Calculated properties

compound & space group & case & functional & mean distance from P to 3 Si neighbours (for the defect's P, 64-site cell, one k-point) [Å] & net spin moment [μB] \\
\hline
zinc-blende SiGe & No. 216 & complex formed by a vacant silicon site and a substitutional phosphorus impurity at the germanium site (Va_{Si}–P_{Ge}), ordered alloy phase, net charge +1, trigonal (C3v) defect symmetry & r²SCAN & 2.307 & 0 \\